First-principles data

Pd2Si [I4/mmm, tetragonal] by HSE06 hybrid DFT (remark: doubtful) => average electron speed at the Fermi level 10.26 10⁵ m/s
IrRu [P-3m1, trigonal] by SCAN => average electron speed at the Fermi level 5.635 10⁵ m/s
CsCl-type AsSc [Pm-3m, cubic] by mBEEF (remark: doubtful) => average electron speed at the Fermi level 3.249 10⁵ m/s
CdInPdPt [Pmmm, orthorhombic] by vdW-DF-cx (remark: doubtful) => average electron speed at the Fermi level 7.834 10⁵ m/s
BiTe [P6_3/mmc, hexagonal] by DFT-LDA => average electron speed at the Fermi level 4.865 10⁵ m/s
Hf2Sn [I4/mmm, tetragonal], -1.5% (001) biaxial strain by HSE06 hybrid DFT => average electron speed at the Fermi level 4.532 10⁵ m/s, strain energy 6.828 meV/atom, mean in-plane normal stress in the tension-positive convention -3.349 GPa
CaZn [Cmcm, orthorhombic], sheared by +3.6% between the [100] and [010] axes by DFT-LDA (remark: doubtful) => average electron speed at the Fermi level 4.434 10⁵ m/s
Ga2LaSb [P4/mmm, tetragonal] by LDA+SOC (remark: doubtful) => average electron speed at the Fermi level 5.842 10⁵ m/s
V2WFe [Fm-3m] by BLYP (remark: doubtful) => average electron speed at the Fermi level 2.330 10⁵ m/s
PdTe [F-43m, cubic] by optB88-vdW (remark: doubtful) => average electron speed at the Fermi level 6.653 10⁵ m/s
NiPd2Sn [P4/mmm, tetragonal] by DFT (PBEsol) => average electron speed at the Fermi level 1.751 10⁵ m/s, modulus of rigidity (Hill average) 73.08 GPa, polycrystalline Young's modulus (Hill) 193.2 GPa, elastic stiffness constant C11 250.0 GPa, elastic stiffness constant C12 148.8 GPa, elastic stiffness constant C13 142.4 GPa
TiNi2Pt [P4/mmm], +3% biaxial strain in the (001) plane by DFT (PBEsol) => average electron speed at the Fermi level 1.672 10⁵ m/s, strain energy 21.59 meV/atom, mean in-plane normal stress in the tension-positive convention 8.758 GPa
C2SiTi [Pmm2, orthorhombic] by rev-vdW-DF2 (remark: doubtful) => average electron speed at the Fermi level 4.646 10⁵ m/s
NiAs-type TeZr [P6_3/mmc, hexagonal] by MS2 (remark: doubtful) => average electron speed at the Fermi level 3.213 10⁵ m/s
NiAs-type ScTe, under uniaxial strain of -2.4% in the [11-20] direction, other dimensions fixed by DFT (PBEsol) (remark: doubtful) => average electron speed at the Fermi level 3.204 10⁵ m/s
anti-CdI2-type CTa2 by WC (remark: doubtful) => average electron speed at the Fermi level 4.065 10⁵ m/s